Crystal, Space group, Case, Method, Remark, Result
ZnTe (zinc telluride), F4̄3m, "iron-for-zinc substitution (FeZn), net spin 4 μB at charge 0 and 3 μB at charge -1", hybrid DFT (HSE06), such values missed their lab check, "Franck–Condon energy EFC in final charge state 0, from the ground-state geometry of initial charge state -1 0.14 eV; SHR in charge state 0, from the geometry of charge state -1 8.3; energy of the effective phonon mode at charge 0, 1D configuration coordinate for the 0/-1 transition 15 meV; Franck–Condon energy EFC in final charge state -1, from the ground-state geometry of initial charge state 0 0.14 eV; SHR in charge state -1, from the geometry of charge state 0 8.1; energy of the effective phonon mode at charge -1, 1D configuration coordinate for the 0/-1 transition 16 meV"
wurtzite aluminum nitride, P6₃mc, "gallium-for-aluminum substitution adjacent to a nitrogen vacancy (GaAl–VN), net spin 1 μB at charge 0 and 0 μB at charge -1, in a metastable form at charge 0", DFT (r2SCAN), a lower electronic state was found; such values missed their lab check, "Franck–Condon energy EFC in final charge state 0, from the ground-state geometry of initial charge state -1 0.78 eV; SHR in charge state 0, from the geometry of charge state -1 15; energy of the effective phonon mode at charge 0, 1D configuration coordinate for the 0/-1 transition 45 meV; Franck–Condon energy EFC in final charge state -1, from the ground-state geometry of initial charge state 0 0.76 eV; SHR in charge state -1, from the geometry of charge state 0 14; energy of the effective phonon mode at charge -1, 1D configuration coordinate for the 0/-1 transition 46 meV"
4H-silicon carbide, -, "magnesium-for-silicon substitution adjacent to a silicon antisite on the carbon site (MgSi–SiC), on the quasi-cubic site of C and the quasi-cubic site of Si, net spin 1 μB at charge +3 and 2 μB at charge +2", hybrid DFT (HSE06), it has rearranged away from the named sites; one charge is never the lowest (negative U); such values missed their lab check, "Franck–Condon energy EFC in final charge state +3, from the ground-state geometry of initial charge state +2 0.49 eV; Franck–Condon energy EFC in final charge state +2, from the ground-state geometry of initial charge state +3 0.69 eV"
sapphire (aluminum oxide), -, "copper-for-aluminum substitution (CuAl), net spin 2 μB at charge 0 and 1 μB at charge -1", DFT (r2SCAN), such values missed their lab check, "Franck–Condon energy EFC in final charge state 0, from the ground-state geometry of initial charge state -1 1.02 eV; SHR in charge state 0, from the geometry of charge state -1 15; energy of the effective phonon mode at charge 0, 1D configuration coordinate for the 0/-1 transition 55 meV; Franck–Condon energy EFC in final charge state -1, from the ground-state geometry of initial charge state 0 1.10 eV; SHR in charge state -1, from the geometry of charge state 0 16; energy of the effective phonon mode at charge -1, 1D configuration coordinate for the 0/-1 transition 55 meV"
wurtzite beryllium oxide, -, "oxygen vacancy (VO), net spin 0 μB at charge 0 and 1 μB at charge -1", DFT (r2SCAN), one charge is never the lowest (negative U); such values missed their lab check, "Franck–Condon energy EFC in final charge state 0, from the ground-state geometry of initial charge state -1 1.63 eV; SHR in charge state 0, from the geometry of charge state -1 19; energy of the effective phonon mode at charge 0, 1D configuration coordinate for the 0/-1 transition 77 meV; energy of the effective phonon mode at charge -1, 1D configuration coordinate for the 0/-1 transition 75 meV; free-to-bound emission linewidth at 0 K (hole capture in charge state -1) 0.90 eV"
antiferrodistortive STO, -, "tungsten-for-titanium substitution (WTi), net spin 0 μB at charge +2 and 1 μB at charge +1", DFT (r2SCAN), one charge would lose its carrier to a band; depends on the cell's size; may include a distortion of the host itself; such values missed their lab check, "Franck–Condon energy EFC in final charge state +2, from the ground-state geometry of initial charge state +1 0.37 eV; SHR in charge state +2, from the geometry of charge state +1 7.6; energy of the effective phonon mode at charge +2, 1D configuration coordinate for the +2/+1 transition 13 meV; Franck–Condon energy EFC in final charge state +1, from the ground-state geometry of initial charge state +2 0.37 eV; SHR in charge state +1, from the geometry of charge state +2 10; energy of the effective phonon mode at charge +1, 1D configuration coordinate for the +2/+1 transition 8 meV"
alpha-gallium nitride, -, "interstitial hydrogen adjacent to a nitrogen self-interstitial (Hᵢ–Nᵢ), net spin 0 μB at charge +2 and 1 μB at charge +1", hybrid DFT (HSE06), the pair isn't bound at some charges; such values missed their lab check, "Franck–Condon energy EFC in final charge state +2, from the ground-state geometry of initial charge state +1 0.77 eV; SHR in charge state +2, from the geometry of charge state +1 23; energy of the effective phonon mode at charge +2, 1D configuration coordinate for the +2/+1 transition 29 meV; Franck–Condon energy EFC in final charge state +1, from the ground-state geometry of initial charge state +2 1.08 eV; SHR in charge state +1, from the geometry of charge state +2 26; energy of the effective phonon mode at charge +1, 1D configuration coordinate for the +2/+1 transition 39 meV"
diamond cubic Si, Fd-3m, "C on Si's site next to C on Si's site, net spin 1 μB at charge -1 and 0 μB at charge -2", hybrid DFT (HSE06), the pair isn't bound at some charges; such values missed their lab check, "Franck–Condon energy EFC in final charge state -1, from the ground-state geometry of initial charge state -2 0.12 eV; SHR in charge state -1, from the geometry of charge state -2 3.4; energy of the effective phonon mode at charge -1, 1D configuration coordinate for the -1/-2 transition 34 meV; Franck–Condon energy EFC in final charge state -2, from the ground-state geometry of initial charge state -1 0.13 eV; SHR in charge state -2, from the geometry of charge state -1 3.5; energy of the effective phonon mode at charge -2, 1D configuration coordinate for the -1/-2 transition 36 meV"
β-silicon nitride, -, "phosphorus-for-silicon substitution adjacent to a phosphorus-for-silicon substitution (PSi–PSi), net spin 1 μB at charge +1 and 0 μB at charge 0, in a metastable form at charge +1", HISS, it has rearranged away from the named sites; one charge is never the lowest (negative U); such values missed their lab check, "Franck–Condon energy EFC in final charge state +1, from the ground-state geometry of initial charge state 0 1.38 eV; SHR in charge state +1, from the geometry of charge state 0 28; energy of the effective phonon mode at charge +1, 1D configuration coordinate for the +1/0 transition 44 meV; Franck–Condon energy EFC in final charge state 0, from the ground-state geometry of initial charge state +1 1.65 eV; SHR in charge state 0, from the geometry of charge state +1 30; energy of the effective phonon mode at charge 0, 1D configuration coordinate for the +1/0 transition 52 meV"
zinc blende ZnSe, F4̄3m, "germanium-for-zinc substitution (GeZn), net spin 1 μB at charge +1 and 0 μB at charge 0", DD-r²SCAN, such values missed their lab check, "Franck–Condon energy EFC in final charge state +1, from the ground-state geometry of initial charge state 0 0.43 eV; SHR in charge state +1, from the geometry of charge state 0 21; energy of the effective phonon mode at charge +1, 1D configuration coordinate for the +1/0 transition 19 meV; Franck–Condon energy EFC in final charge state 0, from the ground-state geometry of initial charge state +1 0.47 eV; SHR in charge state 0, from the geometry of charge state +1 23; energy of the effective phonon mode at charge 0, 1D configuration coordinate for the +1/0 transition 19 meV"
anatase TiO2, I41/amd, "Fe on Ti's site, net spin 4 μB at charge 0 and 5 μB at charge -1", DFT (r2SCAN), such values missed their lab check, "Franck–Condon energy EFC in final charge state 0, from the ground-state geometry of initial charge state -1 0.96 eV; SHR in charge state 0, from the geometry of charge state -1 18; energy of the effective phonon mode at charge 0, 1D configuration coordinate for the 0/-1 transition 45 meV; Franck–Condon energy EFC in final charge state -1, from the ground-state geometry of initial charge state 0 1.08 eV; SHR in charge state -1, from the geometry of charge state 0 25; energy of the effective phonon mode at charge -1, 1D configuration coordinate for the 0/-1 transition 38 meV"
alpha-quartz silica, -, "carbon-for-silicon substitution adjacent to an oxygen vacancy (CSi–VO), net spin 0 μB at charge 0 and 1 μB at charge -1, in a metastable form at charge 0", DD-r²SCAN, it has rearranged away from the named sites; such values missed their lab check, "Franck–Condon energy EFC in final charge state 0, from the ground-state geometry of initial charge state -1 1.69 eV; SHR in charge state 0, from the geometry of charge state -1 42; energy of the effective phonon mode at charge 0, 1D configuration coordinate for the 0/-1 transition 35 meV; Franck–Condon energy EFC in final charge state -1, from the ground-state geometry of initial charge state 0 1.77 eV; SHR in charge state -1, from the geometry of charge state 0 38; energy of the effective phonon mode at charge -1, 1D configuration coordinate for the 0/-1 transition 41 meV"
baddeleyite (zirconium dioxide), -, "iron-for-zirconium substitution (FeZr), net spin 5 μB at charge -1 and 4 μB at charge -2", DD-r²SCAN, such values missed their lab check, "Franck–Condon energy EFC in final charge state -1, from the ground-state geometry of initial charge state -2 0.97 eV; SHR in charge state -1, from the geometry of charge state -2 17; energy of the effective phonon mode at charge -1, 1D configuration coordinate for the -1/-2 transition 52 meV; Franck–Condon energy EFC in final charge state -2, from the ground-state geometry of initial charge state -1 0.98 eV; SHR in charge state -2, from the geometry of charge state -1 18; energy of the effective phonon mode at charge -2, 1D configuration coordinate for the -1/-2 transition 49 meV"
rhombohedral LaAlO3, R-3c, "interstitial H, net spin 1 μB at charge 0 and 0 μB at charge -1", HISS, one charge is never the lowest (negative U); such values missed their lab check, "Franck–Condon energy EFC in final charge state 0, from the ground-state geometry of initial charge state -1 1.48 eV; Franck–Condon energy EFC in final charge state -1, from the ground-state geometry of initial charge state 0 2.23 eV"
o-hafnia, Pca2₁, "tungsten-for-hafnium substitution (WHf), net spin 1 μB at charge -3 and 0 μB at charge -4", DD-r²SCAN, such values missed their lab check, "Franck–Condon energy EFC in final charge state -3, from the ground-state geometry of initial charge state -4 1.26 eV; SHR in charge state -3, from the geometry of charge state -4 58; energy of the effective phonon mode at charge -3, 1D configuration coordinate for the -3/-4 transition 18 meV; Franck–Condon energy EFC in final charge state -4, from the ground-state geometry of initial charge state -3 0.99 eV; SHR in charge state -4, from the geometry of charge state -3 48; energy of the effective phonon mode at charge -4, 1D configuration coordinate for the -3/-4 transition 16 meV"
rock salt magnesium oxide, -, "chromium-for-magnesium substitution (CrMg), net spin 2 μB at charge +2 and 3 μB at charge +1", DD-r²SCAN, such values missed their lab check, "Franck–Condon energy EFC in final charge state +2, from the ground-state geometry of initial charge state +1 1.27 eV; SHR in charge state +2, from the geometry of charge state +1 16; energy of the effective phonon mode at charge +2, 1D configuration coordinate for the +2/+1 transition 75 meV; Franck–Condon energy EFC in final charge state +1, from the ground-state geometry of initial charge state +2 1.33 eV; SHR in charge state +1, from the geometry of charge state +2 17; energy of the effective phonon mode at charge +1, 1D configuration coordinate for the +2/+1 transition 73 meV"